Ga2SiS (I-42d, No. 122) by TM -> ΔH_f -0.2 eV/atom